Computed values

formula  space group  case  method  remark  result
orthorhombic CdAg2Cu3  #65  -  DFT (PBEsol)  -  theoretical band gap 0.00 eV
tetragonal NiMnSrAs2  #119  (100) facet, d_slab = 6.0 Å  r2SCAN meta-GGA  -  density of states within about 0.2 eV of the Fermi level 0.460 states/eV per atom; spin polarisation near the Fermi level -9.44 %; largest spin moment on one atom 3.635 μB
rhombohedral In2Sc3Y2N7  #160  S(N) center (site 3 of 7), substituted fraction x = 1/21  r2SCAN+D3(BJ)  -  theoretical widest gap near the Fermi level 1.052 eV; theoretical gap between filled and empty levels 0.000 eV
tetragonal Ir3Si  #140  Pd(Ir) center (13-fold site), substituted fraction x = 1/24  PET-MAD-S 1.6 (machine-learned potential)  -  substitution energy 0.36 eV
tetragonal TiYGe  #139  Ge(Ti) (q = 0) center, 30-atom supercell  r2SCAN meta-GGA  -  density of states within about 0.4 eV of the Fermi level 0.534 states/eV per atom; spin polarisation near the Fermi level 8.84 %; net spin moment of the cell 17.3 μB; largest spin moment on one atom 1.196 μB
TaPt8  I4/mmm  (110) surface, 5.9 Å film  BEEF-vdW  doubtful: it includes the strain energy of another functional's geometry  surface energy 1.66 J/m²
Cu8In  I4/mmm  -  r2SCAN+D3(BJ)  -  theoretical band gap 0.00 eV
monoclinic Hg3STe2  #5  -  MACE-MPA-0 (machine-learned potential)  -  shear modulus (Hill average) 8.52 GPa; Young's modulus (Hill average) 21.65 GPa; Poisson's ratio (Hill average) 0.270
La2MoO5  I4/m  -  r2SCAN+rVV10  -  largest spin moment on one atom 0.379 μB
tetragonal CoIr  #141  (001) facet, d_slab = 3.7 Å  HISS  doubtful  net moment 1.82 μB per atom
cubic NpB12  #225  -  r2SCAN meta-GGA  -  density of states within about 0.4 eV of the Fermi level 0.326 states/eV per atom; spin polarisation near the Fermi level 66.92 %; largest spin moment on one atom 3.176 μB
triclinic ZnCrSF5  #1  Hg(Zn) center (4-fold site), substituted fraction x = 1/4  rMS-RPBEl  -  net spin moment of the cell 12 μB; largest spin moment on one atom 2.864 μB
tetragonal CuNiRhTa  #119  (100) facet, d_slab = 7.6 Å  DFT (PBEsol)  -  surface energy 2.82 J/m²
monoclinic BiIn4  #12  -  r2SCAN meta-GGA  -  energy of formation 0.03 eV per atom
Ti2CoGa  P4/mmm  (110) surface, 3.9 Å film  r2SCAN+rVV10  -  density of states within about 0.2 eV of the Fermi level 0.868 states/eV per atom
CaInClBr2  Cmcm  (100) surface, 8.5 Å film  HISS  doubtful: it includes the strain energy of another functional's geometry  surface energy 0.26 J/m²
monoclinic ZnCd7S2Se6  #6  Va(S) (q = 0) center (next to 4 Cd), 32-atom cell, chemical potentials of the pure elements  r2SCAN meta-GGA  -  defect formation energy 2.97 eV
monoclinic BiAg4Li2Rb6Sb3  #8  -  MACE-MPA-0 (machine-learned potential)  doubtful: it relaxed to a cell whose proportions differ from the given one's by over 8%  volume 36.1 Å³ per atom
MoWRu6Ge8  R3  -  r2SCAN meta-GGA  -  density 10.44 g/cm³; mean distance to the nearest neighbour 2.452 Å; lattice constant a 6.917 Å; lattice constant c 16.90 Å; mean distance from W to its 13 nearest neighbours 2.784 Å; mean distance from Mo to its 13 nearest neighbours 2.809 Å
monoclinic Ni2SrF6  #12  -  HSE06 hybrid DFT  -  onset of strong absorption (10 per μm) 9.318 eV; reflectance at 589 nm 3.050 %; refractive index at 589 nm 1.423; extinction coefficient at 589 nm 0.000; refractive index at 193 nm 1.534; extinction coefficient at 193 nm 0.019
rhombohedral ZrYP2  #166  -  HSE06 hybrid DFT  -  density of states within about 0.4 eV of the Fermi level 0.311 states/eV per atom
monoclinic VAgSrO4  #11  Ti(V) center, substituted fraction x = 1/4  HISS  -  theoretical widest gap near the Fermi level 2.515 eV; theoretical gap between filled and empty levels 2.166 eV; net spin moment of the cell 1 μB; largest spin moment on one atom 0.470 μB
tetragonal Pt2CoZr  #139  (100) facet, d_slab = 7.8 Å  DFT-LDA  -  density of states within about 0.2 eV of the Fermi level 1.055 states/eV per atom; spin polarisation near the Fermi level -43.83 %; largest spin moment on one atom 1.744 μB
rhombohedral Zr5Sc3N8  #166  As(N) center (next to 3 Sc and 3 Zr), substituted fraction x = 1/16  HSE06 hybrid DFT  -  density of states within about 0.4 eV of the Fermi level 0.222 states/eV per atom
monoclinic AlRbS2  #15  -  TASK  -  mean electron mass 0.76 electron masses
tetragonal SnSr2Sb2  #127  (100) facet, d_slab = 8.2 Å  r2SCAN+SOC  -  surface energy 0.49 J/m²
Pt3Li  R-3m  -  r2SCAN meta-GGA  -  volume 14.3 Å³ per atom
tetragonal RuTi3  #123  Hf(Ti) center (14-fold site), substituted fraction x = 1/24  HSE06 hybrid DFT  -  density of states within about 0.4 eV of the Fermi level 0.792 states/eV per atom
monoclinic BiIr2AsS2  #4  -  r2SCAN meta-GGA  -  energy of formation -0.47 eV per atom
TaRh2Al  I4/mmm  -  SevenNet-l3i5 (machine-learned potential)  -  elastic constant C44 93.86 GPa; Poisson's ratio (Hill average) 0.342; longitudinal speed of sound in a polycrystal 5.298 km/s; transverse speed of sound in a polycrystal 2.596 km/s; elastic Debye temperature 351.6 K
monoclinic Co2Fe3Mn2  #12  (110) facet, d_slab = 11.4 Å  HSE06 hybrid DFT  -  density of states within about 0.2 eV of the Fermi level 0.288 states/eV per atom; spin polarisation near the Fermi level -17.57 %; largest spin moment on one atom 4.161 μB
Pd2Cr3  -  (110) slab, t ≈ 8 Å, outermost Cr atoms replaced with Fe  r2SCAN meta-GGA  doubtful  net moment 0.89 μB per atom